First-principles data

1. orthorhombic LaMnO3, Cd(Mn) defect, 1 out of 8: LC-ωPBE calculated gap between filled and empty levels 6.712 eV, net spin moment of the cell 27 μB, largest spin moment on one atom 4.334 μB